DFT results

We ran optB88-vdW//rev-vdW-DF2 on the elementary step cyclo[C(CHCH3)CHCHCHCHCH]* + O* -> cyclo[C(CHCH2)CHCHCHCHCH]* + OH* on the Ru(0001) surface (remark: the same calculation in rev-vdW-DF2 missed its lab check) and found that its activation energy relative to the separately adsorbed reactants is 1.63 eV.

When a single Mo adatom at an Ge-substituted close-packed step of Mo(110), with every second edge atom replaced by Ge is calculated with transition-state theory on RPBE with r2SCAN+rVV10's prefactor (remark: the same calculation in r2SCAN+rVV10 missed its lab check on barriers; the adatom is metastable, as it's lower once it enters or rearranges the surface; the added element's arrangement is assumed), the hop-over (roll-over) step-descent rate per path at 25 °C is 2.8e-16 s⁻¹, the hop-over (roll-over) step-descent rate per path at 100 °C is 1.3e-10 s⁻¹, the hop-over (roll-over) step-descent rate per path at 250 °C is 0.00034 s⁻¹ and the hop-over (roll-over) step-descent rate per path at 400 °C is 1.3 s⁻¹.

When the reaction MoCl5 → MoCl4* + Cl* at a full inhibitor layer of acetylacetone (enol) (bound by Hacac + OH* → C5H7O2* + H2O; 2.8 per nm²) on wurtzite CoO(0001) with 5.7 bridging OH per nm² (a model of cobalt's native oxide) (1.40 nm² cell, gas at 10 Pa) is calculated with transition-state theory on rev-vdW-DF2//r2SCAN+rVV10 (remark: not checked against measurements; a higher saddle may lie on the way; from a constrained structure, not a true saddle; its electronic state is in doubt; other bonds change too; the product can fall back, so it assumes a further step that takes 1 s; this method nearly closes the oxide's gap; with estimated vibrations), the log10 of the net rate per site in s⁻¹ at 250 °C, ignoring competing reactions is -4.8, the log10 of the net rate per site in s⁻¹ at 400 °C, ignoring competing reactions is -3.6 and the log10 of the net rate per site in s⁻¹ at 550 °C, ignoring competing reactions is -2.9.

When gaseous W(OtBu)5 is calculated with PBE0-D3(BJ), the dipole moment is 1.95 D, the E(HOMO) is -4.34 eV, the calculated HOMO–LUMO gap is 3.29 eV, the zero-point energy (ZPE) is 1652.9 kJ/mol, the standard entropy S° at 298 K is 887 J/(mol K) and the harmonic wavenumber of the strongest infrared band is 973 1/cm.

When a vacuum-separated Hf0.5Zr0.5O2 (110) slab containing 6 cation planes and constructed from the tetragonal structure (space group P42/nmc) (indexed on a 3.6 × 3.6 × 5.2 Å cell, Hf and Zr in alternate planes, with 4 H2O taken up on each face per 26 Å² cell) is calculated with r2SCAN+rVV10 (remark: not checked against measurements), the CN_eff (cation layer 1 from the surface, two-face average) is 7.7, the CN_eff (cation layer 2 from the surface, two-face average) is 6.3 and the CN_eff (cation layer 3 from the surface, two-face average) is 6.8.

We ran ωB97M-V/SMD//B3LYP-D4 on In(OH)F(H2O)–NHIn(OH)2(H2O) + H3O⁺(aq) (In–N acid hydrolysis, InN cluster model) (3 further explicit waters, etchant at 1 mol/L, hydrolysis) (remark: this method missed its lab check; includes the metal's uptake of water; the metal may hold too few waters; forms with a further bridge, which can be much lower, were left out) and found that its Gibbs free energy of the reactant complex relative to the separated reactants at 25 °C is -67.8 kJ/mol, its Gibbs energy of the transition state relative to the separated reactants (In-N breaks and 2 H transfers, 25 °C) is 7.9 kJ/mol and its G_rel of the product complex (25 °C, reference: infinitely separated reactants) is -55.7 kJ/mol.

When O vacancy with 2 added H atoms near the amorphous Al2O3/amorphous InGaZnO4 interface (0.2 Å into the amorphous InGaZnO4 from interface 1) is calculated with HSE06 (remark: one site in one model; a lower structure may be missing; includes a wider rearrangement of the stack; not checked against measurements), the interstitial-H binding energy (positive if bound) relative to 2 separate H_i 4.7 Å into amorphous InGaZnO4, Fermi energy at the a-InGaZnO4 CBM is -0.98 eV.

We ran PBEsol on r2SCAN+rVV10 geometries on a Pca2_1 ZrO2 (101) slab in vacuum (8 cation layers) (polar axis c, at +1.5% biaxial strain, bare) (remark: not checked against measurements; includes the effect of the field from its faces' net charge; it may have no barrier to the lower form; only metastable) and found that its slab excess energy over the equally strained bulk, divided by the combined area of both faces is 1.716 J m-2 and its ΔE vs. unstrained bulk m-phase (P21/c) is 584.9 meV per cation.

When the initial uptake of dicarbonyl(methylcyclopentadienyl)(nitrosyl)molybdenum after the inhibitor bis(dimethylamino)dimethylsilane (100 Pa; a full layer wherever it stays) on TiN(100) (bare) versus OH-terminated a-Al2O3 at 7.2 per nm² (precursor at 10 Pa) is calculated with transition-state theory on optB88-vdW//r2SCAN+rVV10 (no better than guessing on published processes) (remark: r2SCAN+rVV10 missed its lab check on sticking probabilities; first steps on ideal surfaces, not a film's selectivity; one patch of a glass that a learned potential made; the slab has a lower form; this approach missed its lab check on selectivity; uptake on TiN(100) is rough), the log₁₀ of the uptake-rate ratio of TiN(100) to Al2O3 at 150 °C is 16.9.

We ran ωB97M-V//ωB97X-D3(BJ) on the gas-phase dissociative electron attachment e⁻ + MgCl(OSiMe3) → MgCl + OSiMe3⁻ (remark: not checked against measurements) and found that its thermodynamic threshold (T = 0 K) is 2.06 eV.

We ran transition-state theory on ωB97M-V//r2SCAN+rVV10 with a CCSD(T) cluster correction on the reaction H2(g) + Cl* → H* + HCl(g) (exchange with a surface group; the two bonds swap partners) at a surface Ge atom on Cl-covered Ge(001)-2×1 (2.56 nm² cell) (remark: not checked against measurements) and found that its log10(rate/s⁻¹) per free site from the gas at 1 Torr, 300 °C is -12.1, its log10(rate/s⁻¹) per free site from the gas at 1 Torr, 400 °C is -9.7 and its log10(rate/s⁻¹) per free site from the gas at 1 Torr, 500 °C is -7.9.

We ran r2SCAN+rVV10 on the reaction O-H* + Ta(NtBu)(NMe2)3 → O-Ta(NtBu)(NMe2)2* + HNMe2 (Ta(NtBu)(NMe2)3 = (tert-butylimido)tris(dimethylamido)tantalum) at a full inhibitor layer of (dimethylamino)trimethylsilane (bound by SiMe3(NMe2) + H* → SiC3H9* + C2H7N; 0.7 per nm²) on SiOCH, modeled as methylated amorphous SiO2 with 2.8 Si-CH3 and 1.4 OH per nm² (1.45 nm² cell) (remark: one patch of a glass that a learned potential made; the slab may have a lower form) and found that its Bader partial charge on the reacting O atom in the transition-state structure is -1.55 e, its Bader partial charge on the reacting H atom in the transition-state structure is 0.57 e, its Bader partial charge on the reacting Ta atom in the transition-state structure is 2.50 e and its Bader partial charge on the reacting N atom in the transition-state structure is -1.24 e.

When the Ge_Ga–N_i pair in hexagonal GaN (charge 0, Cs symmetry, local vibrational mode: the 3rd highest of 5) is calculated with RPBE at r2SCAN's lattice, the harmonic wavenumber is 835 1/cm.

We ran r2SCAN on Se solute atom at an Re lattice site near the I2 SF on (0001) of rhenium (Re) [P63/mmc] (remark: not checked against measurements; the reference site may not be converged) and found that its segregation energy at the site closest to the fault plane (negative = bound) is 0.313 eV and its segregation energy at the lowest-energy site near the fault (negative = bound) is -0.017 eV.

We ran r2SCAN+rVV10 on tetragonal (P42/nmc) HfO2 with Y on 12.5% of the cation sites and compensating vacancies on 3.12% of the O sites, with the dopants clustered on neighbouring sites (stress-free, Hf28Y4O62 cell) (remark: not checked against measurements) and found that its calculated electronic band gap (counting any defect levels) is 4.82 eV.

When Zr5CuBi3 [#193] (r2SCAN structure) is calculated with r2SCAN with spin–orbit coupling + Boltzmann transport with a constant relaxation time (remark: the same calculation in r2SCAN missed its lab check on Hall coefficients for a constant mean free path; so anisotropic that a polycrystal's value can lie far from the mean), the weak-field ordinary Hall coefficient at 295 K with the magnetic field along the a axis is 4.00 ×10⁻¹⁰ m³/C, the RH (ordinary, B → 0, B ∥ c, T = 295 K, negative if electron-like) is -4.44 ×10⁻¹⁰ m³/C and the directionally averaged low-field Hall coefficient R0 at T = 295 K is 1.18 ×10⁻¹⁰ m³/C.

We ran r2SCAN on a Ga atom (bonded to 4 O; 2.64 Å from the defect) at interstitial H (charge -1; as a hydroxyl; nearest metals Ga at 2.5 Å, Ga at 2.6 Å, Ga at 2.6 Å, Ga at 2.7 Å and Ga at 3.0 Å) in a-Ga2O3 (remark: not checked against measurements; a learned potential made the glass; metals trap two of the electrons, and in HSE06 such forms are almost never as stable as charge +1; without the cell's charged background, about 0.2 eV higher per unit of positive charge; with the core hole its sign may differ) and found that its Ga 1s binding energy shift in the initial-state approximation, relative to the Ga mean in the pristine film is -0.49 eV and its Ga 1s binding energy shift without final-state effects, relative to the same atom in the absence of the defect is -0.42 eV.

We ran LC-ωPBE-D3(BJ)/SMD//B3LYP-D4 on the aqueous SiH(SiH3)2-H + OH⁻ reaction (Si-H cleavage, Si cluster model) (4 further explicit waters, etchant at 1 mol/L, associative path) (remark: this method missed its lab check; in ωB97M-V/SMD it lies below a neighboring minimum, so is no barrier from that side) and found that its free energy of the H-transfer transition state TS3 relative to the isolated reactants at 25 °C is 60.5 kJ/mol.

When the gas-phase dissociative electron attachment e⁻ + BMe2(OH) → BMe2⁻ + OH is calculated with CCSD(T)//ωB97X-D3(BJ) (remark: not checked against measurements), the thermodynamic threshold (T = 0 K) is 6.23 eV.

When the reaction O-H* + O-SiH2(NHtBu)* → (O)2SiH2* + tBuNH2 (later ligand exchange; following O-H* + SiH2(NHtBu)2 → O-SiH2(NHtBu)* + tBuNH2; the grafted Si is bonded to one O of the surface) on α-Al2O3(0001), hydroxylated, 15.3 bridging OH groups/nm² (1.37 nm² cell) is calculated with HSE06-D3(BJ)//r2SCAN+rVV10 (remark: not checked against measurements), the ΔEr at the best site identified, products at infinite separation is 0.52 eV.

When wurtzite GaN with Be on 12.5% of the cation sites and compensating vacancies on 4.17% of the N sites (stress-free, one quasi-random Ga42Be6N46 cell) is calculated with HSE06 (remark: not checked against measurements), the κ⊥ (static, perpendicular to c, fixed strain) is 8.94 and the static dielectric constant parallel to c at constant strain, ε∥^S is 9.90.

We ran r2SCAN on monoclinic (P21/c) ZrO2 with Ta on 6.25% of the cation sites and N on 3.12% of the anion sites (stress-free, one quasi-random Zr30Ta2O62N2 cell) and found that its average low-frequency dielectric constant at constant strain is 20.7, its smallest principal component of the clamped static dielectric tensor is 16.8, its intermediate principal clamped static permittivity ε^S is 22.2 and its largest principal static dielectric constant at fixed strain is 23.2.

We ran r2SCAN on an In atom (bonded to 5 O; 3.94 Å from the defect) at an O vacancy holding one H (charge -1; as H on metal; the missing O was bonded to 2 In, 1 Ga and 1 Zn; nearest metals In at 1.3 Å, In at 2.1 Å, Ga at 2.3 Å, Zn at 2.7 Å and Ga at 3.4 Å) in amorphous InGaZnO4 generated with a cooling rate of 3 K/ps (remark: not checked against measurements; a learned potential made the glass; metals trap two of the electrons, and in HSE06 such forms are almost never as stable as charge +1; without the cell's charged background, about 0.2 eV higher per unit of positive charge; with the core hole its sign may differ) and found that its In 1s binding energy shift in the initial-state approximation, relative to the In mean in the pristine film is 0.34 eV and its In 1s binding energy shift without final-state effects, relative to the same atom in the absence of the defect is 0.27 eV.

When the gas-phase dissociative electron attachment e⁻ + SnCl2(NCMe) → SnCl(NCMe)⁻ (as loosely held pieces) + Cl (NCMe: acetonitrile) is calculated with CCSD(T)//ωB97X-D3(BJ) (remark: not checked against measurements), the thermodynamic threshold (T = 0 K) is 2.64 eV.

When ThCr2Si2-type SrCo2Si2 (r2SCAN structure) is calculated with PBEsol, the areal ballistic conductance for transport normal to the (001) plane is 0.402 ×10¹⁵ S/m², the areal ballistic conductance for transport normal to the (100) plane is 0.366 ×10¹⁵ S/m², the areal ballistic conductance for transport normal to the (110) plane is 0.381 ×10¹⁵ S/m², the areal ballistic conductance for transport normal to the (101) plane is 0.391 ×10¹⁵ S/m² and the areal ballistic conductance for transport normal to the (111) plane is 0.387 ×10¹⁵ S/m².

When an H atom (neighbours Zn at 1.67 Å (which has 3 O), Zn at 1.68 Å (3 O); nearest O at 2.89 and 2.90 Å) at an O vacancy holding one H (charge +1; as H on metal; the missing O was bonded to 4 Zn; nearest metals Zn at 1.7 Å, Zn at 2.1 Å, Zn at 2.8 Å, Zn at 3.2 Å and Zn at 3.6 Å) in non-crystalline Ga-Zn oxide of metal composition Ga:Zn = 1:5 is calculated with r2SCAN (remark: such values missed their lab check, which had only other elements; a learned potential made the glass; includes a lasting rearrangement of the glass), the NQCC C_Q for ²H is 0.065 MHz and the asymmetry ηQ of the quadrupole coupling tensor is 0.41.

We ran rev-vdW-DF2 on PF3* → PF2* + F* on the Si-terminated tetragonal MoSi2(112) surface and found that its breaking P-F bond distance at the TS is 1.75 Å, its abs(ν_imag) at the TS, rigid slab is 71 1/cm, its Q_ads^TS (Bader, net) is -0.49 e and its ZPE correction to the forward barrier is -0.03 eV.

We ran r2SCAN-D4//ωB97X-D3(BJ) on dissociative electron capture by gaseous S(O)H to give SO + H⁻ (remark: not checked against measurements) and found that its thermodynamic threshold (T = 0 K) is 1.73 eV.

When the neutral Cl loss channel in DEA to gaseous AgCl(CO) leaving Ag(CO)⁻ as a loosely bound complex is calculated with PBE0-D3(BJ)//ωB97X-D3(BJ) (remark: not checked against measurements), the thermodynamic threshold (T = 0 K) is 3.07 eV.

When the point defect Si_i in 4H-SiC (4H polytype, charge +2, atom: Si with 4 C at 1.82 to 2.00 Å and 1 Si at 2.36 Å, bonded to the defect's own Si) is calculated with r2SCAN ΔSCF (remark: such values missed their lab check; the frozen core may make Si's shifts 10 to 20% too large), the Si 2p XPS chemical shift vs. the equivalent site in the defect-free crystal is 1.51 eV, the ΔEB(Si 2p) relative to the perfect-crystal Si site average is 1.49 eV, the Si 2p initial-state CLS vs. the equivalent site in defect-free bulk is 1.59 eV and the ΔEB(Si 2p) due to final-state effects (vs. the same site in the pristine host) is -0.08 eV.

We ran r2SCAN+rVV10//rev-vdW-DF2 on Ni(iPr-amd) adsorbed on Al/Ni-terminated NiAl(110) (iPr-amd: N,N'-diisopropylacetamidinate) (remark: the same calculation in rev-vdW-DF2 missed its lab check) and found that its ΔE_form (ref. Ni(s), CH4(g), NH3(g), H2(g)) is 7.07 eV.

When untwisted bilayer WSe2 with stacking sequence AbA-AbA (under a vertical pressure of 0.5 GPa, sites lettered from the bottom, anions in capitals) is calculated with HSE06-D3(BJ) on r2SCAN+rVV10 geometries (remark: not checked against measurements; sensitive to the layer spacing, which this method didn't relax), the generalised stacking-fault enthalpy measured from the AbA BcB registry is 156.30 meV per unit cell.